## Pd6AuZn (P4/mmm)
DFT-r2SCAN results
field gradient Vzz (Au): 0.68 ×10²¹ V/m²
field gradient's asymmetry (Au): 0.00
quadrupole coupling size (Au): 9.00 MHz
highest NQR line (Au): 4.50 MHz

## Nb3AuSn (P21/m)
DFT-r2SCAN results
field gradient Vzz (Au): -13.9 ×10²¹ V/m²
field gradient's asymmetry (Au): 0.17
quadrupole coupling size (Au): 184 MHz
highest NQR line (Au): 92.5 MHz

## YVO3 (P21/c)
r2SCAN+U results
field gradient Vzz (Y): -7.16 ×10²¹ V/m²
field gradient's asymmetry (Y): 0.22

## AuF5 (C2/c)
r2SCAN+rVV10 results
field gradient Vzz (Au): 12.6 ×10²¹ V/m²
field gradient's asymmetry (Au): 0.18
quadrupole coupling size (Au): 166 MHz
highest NQR line (Au): 83.7 MHz

## CrFe2Ir9 (P4/mmm)
DFT-r2SCAN results
field gradient Vzz (Fe): 0.15 ×10²¹ V/m²

## Y3Mg2RhIr2Sn (Amm2)
DFT-r2SCAN results
field gradient Vzz (Ir): -23.2 ×10²¹ V/m²
field gradient's asymmetry (Ir): 0.83
quadrupole coupling size (Ir): 458 MHz
highest NQR line (Ir): 254 MHz

## Au2GaBi (Pmmn)
DFT-r2SCAN results
field gradient Vzz (Au): -18.1 ×10²¹ V/m²
field gradient's asymmetry (Au): 0.19
quadrupole coupling size (Au): 239 MHz
highest NQR line (Au): 120 MHz

## Hf2IrGe (P21/m)
DFT-r2SCAN results
field gradient Vzz (Ir): 5.11 ×10²¹ V/m²
field gradient's asymmetry (Ir): 0.00
quadrupole coupling size (Ir): 101 MHz
highest NQR line (Ir): 50.4 MHz

## CuHgMn2O6 (C2/m)
r2SCAN+U results
field gradient Vzz (Hg): -56.3 ×10²¹ V/m²
field gradient's asymmetry (Hg): 0.18

## Pt4Au (Immm)
DFT-r2SCAN results
field gradient Vzz (Au): 1.14 ×10²¹ V/m²
field gradient's asymmetry (Au): 0.64
quadrupole coupling size (Au): 15.1 MHz
highest NQR line (Au): 8.04 MHz

## CrPd12Pt3 (P4/mmm)
DFT-r2SCAN results
field gradient Vzz (Cr): 0.64 ×10²¹ V/m²
quadrupole coupling size (Cr): 2.32 MHz
highest NQR line (Cr): 1.16 MHz

## Pt2RhGa (P4/mmm)
DFT-r2SCAN results
field gradient Vzz (Pt): -11.1 ×10²¹ V/m²
field gradient's asymmetry (Pt): 0.21

## Cs2CuAuBr2Cl4 (I4/mmm)
r2SCAN+rVV10 results
field gradient Vzz (Au): -0.33 ×10²¹ V/m²
field gradient's asymmetry (Au): 0.00
quadrupole coupling size (Au): 4.34 MHz
highest NQR line (Au): 2.17 MHz

## VWPt2 (Cmmm)
DFT-r2SCAN results
field gradient Vzz (V): -0.38 ×10²¹ V/m²
field gradient's asymmetry (V): 0.12
quadrupole coupling size (V): 0.475 MHz
highest NQR line (V): 0.102 MHz
field gradient's asymmetry (W): 0.06

## CeTcIrSi2 (I-4m2)
DFT-r2SCAN results
field gradient Vzz (Ir): 16.6 ×10²¹ V/m²
field gradient's asymmetry (Ir): 0.00

## Ca5Zn2In (I4/mcm)
DFT-r2SCAN results
field gradient Vzz (Zn): -1.88 ×10²¹ V/m²
field gradient's asymmetry (Zn): 0.54
quadrupole coupling size (Zn): 5.56 MHz
highest NQR line (Zn): 1.58 MHz
field gradient Vzz (In): 3.59 ×10²¹ V/m²
field gradient's asymmetry (In): 0.00